Q: What does r²SCAN ΔSCF on r²SCAN+rVV10 geometries give for an O atom (bonded to O, and to Ga of the surface) of intact adsorbed O3 on clean GaN(10-10) slab (adsorbate coverage of 1.01 per nm²) (remark: its lab check passed, but had no case like this; at best metastable, as a reacted form is lower; less sure, as electrons probably drifted into a level that the hole pulls down)?
A: The core-level O 1s binding energy (from the vacuum level of the adsorbate-free surface, calibrated to one measured line) is 536.60 eV.